First-principles data

Task: estimate the HSE06 hybrid DFT result for free-standing 2H-MoS₂ monolayer with an Ti interstitial inside the layer (remark: such values missed their lab check).
Answer: (2-/-) level relative to the valence band maximum 2.61 eV, (2-/-) level's depth below the conduction band minimum -0.38 eV and charge-state transition energy E(-1/-2) on the absolute vacuum scale -3.77 eV

Task: estimate the HSE06+D3(BJ)//r2SCAN+rVV10 result for a 6-atom Co cluster on α-cristobalite SiO2(101) with 4.9 F per nm² (lowest form found, unreacted with the surface) (remark: the same calculation in r2SCAN+rVV10 missed its lab check; rests on an intact structure that is metastable against reacting with the surface; the program warned about an electronic state).
Answer: reaction energy for dissociation into adsorbed fragments of 4 and 2 atoms 3.13 eV

Task: estimate the ωB97X-D3(BJ) result for gaseous SnH3Cl⁺ (doublet, cation of: chlorotrihydridotin).
Answer: max. bond angle H-Sn-H 131 °

Task: estimate the CCSD(T)//PBE0-D3(BJ) result for the gas-phase reaction TeMe(iPr) → TeMe + iPr (remark: spin-orbit coupling is treated only roughly).
Answer: reaction enthalpy for bond cleavage at 298 K 210.1 kJ/mol

Q: What does rev-vdW-DF2//r2SCAN+rVV10 give for Ta(NMe2)5 adsorbed on β-Si3N4(0001) with 6.0 F and 6.0 NH per nm² (molecularly adsorbed at 0.67 per nm²) (remark: not checked against measurements)?
A: The adsorption energy E_ads (negative = exothermic) is -0.58 eV.

Task: estimate the DFT-LDA result for the P21/c monoclinic phase of HfO₂ with Sn dopants occupying 3.12% of cation sites (stress-free, Hf₃₁SnO₆₄ SQS supercell, one configuration) (remark: not checked against measurements).
Answer: relative energy (polar Pca2_1 phase = 0) -46.9 meV per formula unit

Q: What does harmonic transition-state theory on optB88-vdW//rev-vdW-DF2 give for CoHCl* → CoCl* + H* on Co(0001) (remark: the same calculation in rev-vdW-DF2 missed its lab check on barriers)?
A: The log10 k_fwd (s⁻¹) at 200 °C is 11.2, the log10 k_fwd (s⁻¹) at 300 °C is 11.6, the log10 k_fwd (s⁻¹) at 400 °C is 11.8 and the log10 k_b (s⁻¹ per site, unit coverages) at 300 °C is 11.2.

Task: estimate the PBEsol ΔSCF on HSE06 geometries result for an O atom (bonded to 1 Si at 1.67 Å, 1 Zr at 2.03 Å and 1 Hf at 2.32 Å; 2.0 Å from the defect's centre; 0.1 Å into the amorphous SiO2 from the interface) at an O vacancy (charge 0; 0.3 Å into the orthorhombic Hf0.5Zr0.5O2 from the interface) in a stack of amorphous SiO₂ with an orthorhombic Hf₀.₅Zr₀.₅O₂(100) overlayer (remark: atoms' shifts narrowly missed their lab check; one small model of the interface; the alloy is an ordered stand-in; includes this model's interface dipole).
Answer: core-level O 1s binding-energy shift (relative to the mean line inside the orthorhombic Hf0.5Zr0.5O2 without the defect) 0.40 eV, initial-state part of the O 1s shift (relative to the mean line inside the orthorhombic Hf0.5Zr0.5O2 without the defect) 0.02 eV and screening part of the O 1s XPS chemical shift, measured from the mean line position within the orthorhombic Hf₀.₅Zr₀.₅O₂ with the defect absent 0.38 eV